Calculated properties

* a-In-Ga-O (cation ratio In:Ga = 1:5), O atom (of a hydroxyl; neighbours Ga at 1.95 Å (which has 4 O), Ga at 2.24 Å (5 O), In at 2.24 Å (6 O); H at 0.995 Å; 0.99 Å from the defect) at interstitial H (charge +1; as a hydroxyl; nearest metals Ga at 2.4 Å, Ga at 2.5 Å, Ga at 2.6 Å, In at 2.8 Å and Ga at 2.8 Å), broadening = 1 eV, energy calibrated to expt. ZnO peak: LAK with a full core hole on r2SCAN geometries (remark: not checked against measurements; a learned potential made the glass) O K-edge absorption cross section at the 1st of 2 peaks 0.95 Mb, σ<sub>peak</sub> (O K-edge, 2nd of 2 peaks) 1.14 Mb
* amorphous InGaZnO4 (cooled at 3 K/ps), O atom (of a hydroxyl; neighbours Ga at 1.89 Å (which has 4 O), Zn at 2.03 Å (4 O), Zn at 2.13 Å (5 O); H at 1.018 Å; 1.02 Å from the defect) at interstitial H (charge +1; as a hydroxyl; nearest metals Ga at 2.2 Å, Zn at 2.4 Å, Zn at 2.4 Å, Zn at 2.5 Å and In at 2.7 Å), 1 eV broadening, energy scale calibrated to ZnO's measured peak: r2SCAN with half a core hole (remark: not checked against measurements; a learned potential made the glass) height of the only peak in the O K-edge absorption cross-section 1.78 Mb
* a-Ga-Zn-O (cation ratio Ga:Zn = 2:1), O atom (neighbours Ga at 1.90 Å (which has 4 O), Ga at 1.90 Å (4 O), Ga at 2.01 Å (5 O), Zn at 2.22 Å (5 O); 2.72 Å from the defect) at an O vacancy (charge +2; the missing O was bonded to 2 Ga and 1 Zn; nearest metals Zn at 2.4 Å, Ga at 2.5 Å, Ga at 2.8 Å, Ga at 2.9 Å and Zn at 3.3 Å), broadening = 1 eV, energy calibrated to expt. ZnO peak: LAK with a full core hole on r2SCAN geometries (remark: not checked against measurements; a learned potential made the glass) O K-edge absorption cross section at the 1st of 4 peaks 1.07 Mb, σ<sub>peak</sub> (O K-edge, 2nd of 4 peaks) 0.90 Mb, O K-edge XANES peak cross-section (peak 3 of 4) 0.88 Mb, photoabsorption cross-section σ at O K-edge peak 4 of 4 0.52 Mb
* amorphous Ga-Zn oxide (Ga:Zn = 1:2), O atom (neighbours Ga at 1.84 Å (which has 4 O), Zn at 1.87 Å (4 O), Zn at 1.99 Å (4 O); 2.63 Å from the defect) at an O vacancy (charge +2; the missing O was bonded to 1 Ga and 2 Zn; nearest metals Zn at 2.1 Å, Ga at 2.5 Å, Zn at 2.5 Å, Ga at 2.6 Å and Ga at 3.7 Å), 1 eV broadening, energy scale calibrated to ZnO's measured peak: r2SCAN with half a core hole (remark: not checked against measurements; a learned potential made the glass) O K-edge absorption cross section at the 1st of 3 peaks 1.12 Mb, σ<sub>peak</sub> (O K-edge, 2nd of 3 peaks) 0.56 Mb, O K-edge XANES peak cross-section (peak 3 of 3) 0.49 Mb
* a-In-Zn-O (cation ratio In:Zn = 1:3), O atom (neighbours Zn at 1.89 Å (which has 3 O), Zn at 2.06 Å (4 O), Zn at 2.06 Å (4 O), In at 2.25 Å (5 O); 1.57 Å from the defect) at an O vacancy (charge +2; the missing O was bonded to 1 In and 3 Zn; nearest metals Zn at 2.1 Å, Zn at 2.1 Å, In at 2.5 Å, Zn at 2.8 Å and In at 3.3 Å), broadening = 1 eV, energy calibrated to expt. ZnO peak: LAK with a full core hole on r2SCAN geometries (remark: not checked against measurements; a learned potential made the glass) O K-edge absorption cross section at the 1st of 4 peaks 1.19 Mb, σ<sub>peak</sub> (O K-edge, 2nd of 4 peaks) 0.74 Mb, O K-edge XANES peak cross-section (peak 3 of 4) 0.44 Mb, photoabsorption cross-section σ at O K-edge peak 4 of 4 0.47 Mb
* a-InGaZnO (In:Ga:Zn = 3:2:1), O atom (of a hydroxyl; neighbours Ga at 2.05 Å (which has 6 O), In at 2.26 Å (5 O), In at 2.54 Å (5 O); H at 0.984 Å; 0.98 Å from the defect) at interstitial H (charge +1; as a hydroxyl; nearest metals Ga at 2.4 Å, In at 2.6 Å, Zn at 2.6 Å, Ga at 2.8 Å and In at 3.1 Å), broadening = 1 eV, energy calibrated to expt. ZnO peak: LAK with a full core hole on r2SCAN geometries (remark: not checked against measurements; a learned potential made the glass) O K-edge absorption cross section at the 1st of 3 peaks 1.07 Mb, σ<sub>peak</sub> (O K-edge, 2nd of 3 peaks) 1.06 Mb, O K-edge XANES peak cross-section (peak 3 of 3) 0.89 Mb
* amorphous In-Ga oxide (In:Ga = 2:1), O atom (neighbours Ga at 1.89 Å (which has 4 O), In at 2.25 Å (6 O), In at 2.26 Å (6 O), In at 2.36 Å (6 O)), defect-free, quenched sample 8, 1 eV broadening, energy scale calibrated to ZnO's measured peak: LAK with a full core hole on r2SCAN geometries (remark: not checked against measurements; a learned potential made the glass) O K-edge absorption cross section at the 1st of 3 peaks 1.18 Mb, σ<sub>peak</sub> (O K-edge, 2nd of 3 peaks) 0.89 Mb, O K-edge XANES peak cross-section (peak 3 of 3) 0.93 Mb
* a-InGaZnO (In:Ga:Zn = 1:4:1), O atom (neighbours Ga at 1.81 Å (which has 4 O), Zn at 1.88 Å (4 O), Zn at 2.05 Å (4 O); 2.63 Å from the defect) at an O vacancy (charge +2; the missing O was bonded to 2 In and 1 Ga; nearest metals In at 2.3 Å, Ga at 2.7 Å, In at 2.8 Å, Ga at 3.1 Å and Ga at 3.3 Å), broadening = 1 eV, energy calibrated to expt. ZnO peak: LAK with a full core hole on r2SCAN geometries (remark: not checked against measurements; a learned potential made the glass) O K-edge absorption cross section at the 1st of 4 peaks 1.03 Mb, σ<sub>peak</sub> (O K-edge, 2nd of 4 peaks) 0.80 Mb, O K-edge XANES peak cross-section (peak 3 of 4) 0.42 Mb, photoabsorption cross-section σ at O K-edge peak 4 of 4 0.47 Mb
* amorphous In-Ga oxide (In:Ga = 1:1), O atom (neighbours Ga at 1.92 Å (which has 6 O), In at 2.03 Å (4 O), In at 2.20 Å (6 O); 3.03 Å from the defect) at an O vacancy (charge 0; the missing O was bonded to 1 In and 2 Ga; nearest metals In at 1.3 Å, Ga at 1.6 Å, In at 3.5 Å, Ga at 3.5 Å and Ga at 3.5 Å), 1 eV broadening, energy scale calibrated to ZnO's measured peak: LAK with a full core hole on r2SCAN geometries (remark: not checked against measurements; a learned potential made the glass; includes a lasting rearrangement of the glass) O K-edge absorption cross section at the 1st of 3 peaks 0.39 Mb, σ<sub>peak</sub> (O K-edge, 2nd of 3 peaks) 0.87 Mb, O K-edge XANES peak cross-section (peak 3 of 3) 0.74 Mb
* amorphous In-Ga-Zn oxide (In:Ga:Zn = 2:3:1), O atom (neighbours Zn at 1.91 Å (which has 4 O), In at 2.09 Å (5 O), In at 2.11 Å (5 O); 2.46 Å from the defect) at an O vacancy (charge 0; the missing O was bonded to 2 In and 1 Ga; nearest metals Ga at 1.5 Å, In at 1.7 Å, In at 2.5 Å, Ga at 2.8 Å and Zn at 3.1 Å), 1 eV broadening, energy scale calibrated to ZnO's measured peak: r2SCAN with half a core hole (remark: not checked against measurements; a learned potential made the glass) O K-edge absorption cross section at the 1st of 5 peaks 1.19 Mb, σ<sub>peak</sub> (O K-edge, 2nd of 5 peaks) 0.82 Mb, O K-edge XANES peak cross-section (peak 3 of 5) 0.63 Mb, photoabsorption cross-section σ at O K-edge peak 4 of 5 0.45 Mb, photoabsorption cross-section σ at O K-edge peak 5 of 5 0.53 Mb
* amorphous In-Ga-Zn oxide (In:Ga:Zn = 1:1:2), O atom (neighbours Zn at 1.96 Å (which has 4 O), In at 2.03 Å (4 O), In at 2.07 Å (5 O)), defect-free, quenched sample 8, 1 eV broadening, energy scale calibrated to ZnO's measured peak: r2SCAN with half a core hole (remark: not checked against measurements; a learned potential made the glass) O K-edge absorption cross section at the 1st of 3 peaks 0.84 Mb, σ<sub>peak</sub> (O K-edge, 2nd of 3 peaks) 0.97 Mb, O K-edge XANES peak cross-section (peak 3 of 3) 0.43 Mb
* a-Ga<sub>2</sub>O<sub>3</sub>, O atom (neighbours Ga at 1.82 Å (which has 4 O), Ga at 1.89 Å (4 O), Ga at 1.93 Å (4 O)), non-defective cell, melt-quench realization 5, spectrum broadened by 1 eV, photon energies calibrated using the experimental ZnO peak: r2SCAN with a full core hole (remark: not checked against measurements; a learned potential made the glass) O K-edge absorption cross section at the 1st of 2 peaks 1.14 Mb, σ<sub>peak</sub> (O K-edge, 2nd of 2 peaks) 1.19 Mb
* a-In-Zn-O (cation ratio In:Zn = 1:1), O atom (neighbours Zn at 2.00 Å (which has 4 O), Zn at 2.06 Å (4 O), In at 2.24 Å (6 O), In at 2.29 Å (6 O)), non-defective cell, melt-quench realization 6, spectrum broadened by 1 eV, photon energies calibrated using the experimental ZnO peak: r2SCAN with a full core hole (remark: not checked against measurements; a learned potential made the glass) O K-edge absorption cross section at the 1st of 3 peaks 1.37 Mb, σ<sub>peak</sub> (O K-edge, 2nd of 3 peaks) 0.70 Mb, O K-edge XANES peak cross-section (peak 3 of 3) 0.45 Mb
* a-In-Zn-O (cation ratio In:Zn = 2:1), O atom (neighbours In at 2.09 Å (which has 6 O), In at 2.12 Å (6 O), In at 2.12 Å (6 O)), non-defective cell, melt-quench realization 7, spectrum broadened by 1 eV, photon energies calibrated using the experimental ZnO peak: LAK with a full core hole on r2SCAN geometries (remark: not checked against measurements; a learned potential made the glass) O K-edge absorption cross section at the 1st of 2 peaks 1.12 Mb, σ<sub>peak</sub> (O K-edge, 2nd of 2 peaks) 0.77 Mb
* a-In-Ga-O (cation ratio In:Ga = 3:1), O atom (neighbours Ga at 1.85 Å (which has 5 O), In at 2.11 Å (6 O), In at 2.21 Å (7 O), In at 2.26 Å (5 O)), non-defective cell, melt-quench realization 8, spectrum broadened by 1 eV, photon energies calibrated using the experimental ZnO peak: LAK with a full core hole on r2SCAN geometries (remark: not checked against measurements; a learned potential made the glass) O K-edge absorption cross section at the 1st of 3 peaks 1.12 Mb, σ<sub>peak</sub> (O K-edge, 2nd of 3 peaks) 0.84 Mb, O K-edge XANES peak cross-section (peak 3 of 3) 0.63 Mb
* a-In<sub>2</sub>O<sub>3</sub>, O atom (neighbours In at 2.17 Å (which has 5 O), In at 2.18 Å (6 O), In at 2.25 Å (6 O), In at 2.31 Å (7 O)), non-defective cell, melt-quench realization 6, spectrum broadened by 1 eV, photon energies calibrated using the experimental ZnO peak: r2SCAN with a full core hole (remark: not checked against measurements; a learned potential made the glass) O K-edge absorption cross section at the 1st of 4 peaks 1.24 Mb, σ<sub>peak</sub> (O K-edge, 2nd of 4 peaks) 0.60 Mb, O K-edge XANES peak cross-section (peak 3 of 4) 0.81 Mb, photoabsorption cross-section σ at O K-edge peak 4 of 4 0.41 Mb
* a-InGaZnO (In:Ga:Zn = 2:2:1), O atom (of a hydroxyl; neighbours Zn at 1.99 Å (which has 4 O), In at 2.12 Å (6 O), In at 2.55 Å (6 O); H at 0.985 Å; 0.98 Å from the defect) at interstitial H (charge +1; as a hydroxyl; nearest metals Zn at 2.5 Å, Zn at 2.7 Å, Ga at 2.8 Å, In at 2.8 Å and In at 2.9 Å), broadening = 1 eV, energy calibrated to expt. ZnO peak: r2SCAN with half a core hole (remark: not checked against measurements; a learned potential made the glass) O K-edge absorption cross section at the 1st of 3 peaks 0.63 Mb, σ<sub>peak</sub> (O K-edge, 2nd of 3 peaks) 1.40 Mb, O K-edge XANES peak cross-section (peak 3 of 3) 1.32 Mb
* a-InGaZnO (In:Ga:Zn = 2:1:2), O atom (of a hydroxyl; neighbours Ga at 2.00 Å (which has 5 O), In at 2.13 Å (5 O), In at 2.47 Å (5 O); H at 1.000 Å; 1.0 Å from the defect) at interstitial H (charge +1; as a hydroxyl; nearest metals Zn at 2.5 Å, Ga at 2.5 Å, Zn at 2.5 Å, In at 2.7 Å and In at 2.7 Å), broadening = 1 eV, energy calibrated to expt. ZnO peak: LAK with a full core hole on r2SCAN geometries (remark: not checked against measurements; a learned potential made the glass; includes a lasting rearrangement of the glass) O K-edge absorption cross section at the 1st of 2 peaks 0.74 Mb, σ<sub>peak</sub> (O K-edge, 2nd of 2 peaks) 1.28 Mb
* a-In-Zn-O (cation ratio In:Zn = 1:2), O atom (neighbours Zn at 1.97 Å (which has 4 O), Zn at 2.01 Å (4 O), In at 2.15 Å (6 O), Zn at 2.20 Å (4 O); 3.18 Å from the defect) at an O vacancy (charge 0; the missing O was bonded to 2 In and 2 Zn; nearest metals In at 1.7 Å, Zn at 2.1 Å, Zn at 2.4 Å, In at 2.6 Å and Zn at 3.2 Å), broadening = 1 eV, energy calibrated to expt. ZnO peak: r2SCAN with a full core hole (remark: not checked against measurements; a learned potential made the glass; it may ionize in a larger cell) O K-edge absorption cross section at the 1st of 4 peaks 0.99 Mb, σ<sub>peak</sub> (O K-edge, 2nd of 4 peaks) 0.65 Mb, O K-edge XANES peak cross-section (peak 3 of 4) 0.82 Mb, photoabsorption cross-section σ at O K-edge peak 4 of 4 0.44 Mb
* a-Ga-Zn-O (cation ratio Ga:Zn = 1:1), O atom (neighbours Ga at 1.86 Å (which has 4 O), Ga at 1.89 Å (4 O), Zn at 1.96 Å (4 O); 3.16 Å from the defect) at an O vacancy (charge +2; the missing O was bonded to 2 Ga and 1 Zn; nearest metals Zn at 2.7 Å, Ga at 2.7 Å, Ga at 3.1 Å, Zn at 3.7 Å and Ga at 3.8 Å), broadening = 1 eV, energy calibrated to expt. ZnO peak: r2SCAN with a full core hole (remark: not checked against measurements; a learned potential made the glass) O K-edge absorption cross section at the 1st of 4 peaks 1.14 Mb, σ<sub>peak</sub> (O K-edge, 2nd of 4 peaks) 1.01 Mb, O K-edge XANES peak cross-section (peak 3 of 4) 0.47 Mb, photoabsorption cross-section σ at O K-edge peak 4 of 4 0.43 Mb
* amorphous In-Ga-Zn oxide (In:Ga:Zn = 5:1:6), O atom (neighbours In at 2.08 Å (which has 5 O), In at 2.17 Å (5 O), In at 2.18 Å (5 O), In at 2.32 Å (6 O)), defect-free, quenched sample 6, 1 eV broadening, energy scale calibrated to ZnO's measured peak: r2SCAN with a full core hole (remark: not checked against measurements; a learned potential made the glass) O K-edge absorption cross section at the 1st of 4 peaks 1.08 Mb, σ<sub>peak</sub> (O K-edge, 2nd of 4 peaks) 0.71 Mb, O K-edge XANES peak cross-section (peak 3 of 4) 0.68 Mb, photoabsorption cross-section σ at O K-edge peak 4 of 4 0.41 Mb
* amorphous In-Ga-Zn oxide (In:Ga:Zn = 1:1:4), O atom (of a hydroxyl; neighbours Zn at 2.03 Å (which has 5 O), Zn at 2.06 Å (4 O), In at 2.33 Å (6 O); H at 0.997 Å; 1.0 Å from the defect) at interstitial H (charge +1; as a hydroxyl; nearest metals Zn at 2.4 Å, In at 2.5 Å, Zn at 2.5 Å, In at 2.6 Å and Zn at 2.7 Å), 1 eV broadening, energy scale calibrated to ZnO's measured peak: r2SCAN with a full core hole (remark: not checked against measurements; a learned potential made the glass; includes a lasting rearrangement of the glass) height of the only peak in the O K-edge absorption cross-section 1.71 Mb
* a-In-Ga-O (cation ratio In:Ga = 1:2), O atom (neighbours Ga at 1.81 Å (which has 4 O), Ga at 1.85 Å (4 O), Ga at 1.91 Å (4 O)), non-defective cell, melt-quench realization 7, spectrum broadened by 1 eV, photon energies calibrated using the experimental ZnO peak: r2SCAN with a full core hole (remark: not checked against measurements; a learned potential made the glass) O K-edge absorption cross section at the 1st of 3 peaks 0.82 Mb, σ<sub>peak</sub> (O K-edge, 2nd of 3 peaks) 1.38 Mb, O K-edge XANES peak cross-section (peak 3 of 3) 0.41 Mb
* a-In-Zn-O (cation ratio In:Zn = 5:1), O atom (neighbours In at 2.06 Å (which has 5 O), In at 2.10 Å (5 O), In at 2.18 Å (5 O)), non-defective cell, melt-quench realization 2, spectrum broadened by 1 eV, photon energies calibrated using the experimental ZnO peak: r2SCAN with a full core hole (remark: not checked against measurements; a learned potential made the glass) O K-edge absorption cross section at the 1st of 4 peaks 0.88 Mb, σ<sub>peak</sub> (O K-edge, 2nd of 4 peaks) 0.76 Mb, O K-edge XANES peak cross-section (peak 3 of 4) 0.51 Mb, photoabsorption cross-section σ at O K-edge peak 4 of 4 0.43 Mb
* a-Ga-Zn-O (cation ratio Ga:Zn = 5:1), O atom (neighbours Ga at 1.79 Å (which has 4 O), Ga at 1.96 Å (5 O), Zn at 1.97 Å (4 O)), non-defective cell, melt-quench realization 8, spectrum broadened by 1 eV, photon energies calibrated using the experimental ZnO peak: r2SCAN with half a core hole (remark: not checked against measurements; a learned potential made the glass) O K-edge absorption cross section at the 1st of 3 peaks 1.26 Mb, σ<sub>peak</sub> (O K-edge, 2nd of 3 peaks) 0.88 Mb, O K-edge XANES peak cross-section (peak 3 of 3) 0.81 Mb
* a-InGaZnO (In:Ga:Zn = 2:1:3), O atom (of a hydroxyl; neighbours Zn at 2.07 Å (which has 5 O), In at 2.23 Å (6 O), In at 2.30 Å (6 O); H at 0.986 Å; 0.99 Å from the defect) at interstitial H (charge +1; as a hydroxyl; nearest metals In at 2.3 Å, Zn at 2.5 Å, In at 2.6 Å, Zn at 3.0 Å and In at 3.1 Å), broadening = 1 eV, energy calibrated to expt. ZnO peak: LAK with a full core hole on r2SCAN geometries (remark: not checked against measurements; a learned potential made the glass) O K-edge absorption cross section at the 1st of 2 peaks 1.53 Mb, σ<sub>peak</sub> (O K-edge, 2nd of 2 peaks) 1.08 Mb
* a-InGaZnO (In:Ga:Zn = 3:1:2), O atom (neighbours Zn at 1.92 Å (which has 4 O), Ga at 1.92 Å (5 O), In at 2.05 Å (6 O)), non-defective cell, melt-quench realization 5, spectrum broadened by 1 eV, photon energies calibrated using the experimental ZnO peak: LAK with a full core hole on r2SCAN geometries (remark: not checked against measurements; a learned potential made the glass) O K-edge absorption cross section at the 1st of 2 peaks 0.93 Mb, σ<sub>peak</sub> (O K-edge, 2nd of 2 peaks) 0.72 Mb
* a-Ga-Zn-O (cation ratio Ga:Zn = 1:5), O atom (neighbours Zn at 1.80 Å (which has 3 O), Ga at 1.91 Å (4 O), Zn at 2.08 Å (4 O); 2.21 Å from the defect) at an O vacancy (charge +2; the missing O was bonded to 1 Ga and 3 Zn; nearest metals Ga at 2.0 Å, Zn at 2.1 Å, Zn at 2.6 Å, Zn at 2.7 Å and Ga at 3.2 Å), broadening = 1 eV, energy calibrated to expt. ZnO peak: r2SCAN with a full core hole (remark: not checked against measurements; a learned potential made the glass) O K-edge absorption cross section at the 1st of 4 peaks 1.06 Mb, σ<sub>peak</sub> (O K-edge, 2nd of 4 peaks) 0.94 Mb, O K-edge XANES peak cross-section (peak 3 of 4) 0.50 Mb, photoabsorption cross-section σ at O K-edge peak 4 of 4 0.64 Mb
* a-InGaZnO (In:Ga:Zn = 1:3:2), O atom (neighbours Zn at 1.89 Å (which has 4 O), Zn at 1.98 Å (4 O), In at 2.04 Å (5 O)), non-defective cell, melt-quench realization 8, spectrum broadened by 1 eV, photon energies calibrated using the experimental ZnO peak: r2SCAN with a full core hole (remark: not checked against measurements; a learned potential made the glass) O K-edge absorption cross section at the 1st of 3 peaks 0.85 Mb, σ<sub>peak</sub> (O K-edge, 2nd of 3 peaks) 0.69 Mb, O K-edge XANES peak cross-section (peak 3 of 3) 0.80 Mb
* a-InGaZnO (In:Ga:Zn = 3:1:1), O atom (neighbours In at 2.08 Å (which has 5 O), In at 2.20 Å (6 O), In at 2.22 Å (5 O), In at 2.34 Å (5 O); 2.47 Å from the defect) at an O vacancy (charge +2; the missing O was bonded to 3 In and 1 Zn; nearest metals In at 2.2 Å, In at 2.4 Å, Zn at 2.7 Å, In at 2.7 Å and Zn at 2.9 Å), broadening = 1 eV, energy calibrated to expt. ZnO peak: LAK with a full core hole on r2SCAN geometries (remark: not checked against measurements; a learned potential made the glass) O K-edge absorption cross section at the 1st of 4 peaks 1.12 Mb, σ<sub>peak</sub> (O K-edge, 2nd of 4 peaks) 0.73 Mb, O K-edge XANES peak cross-section (peak 3 of 4) 0.58 Mb, photoabsorption cross-section σ at O K-edge peak 4 of 4 0.46 Mb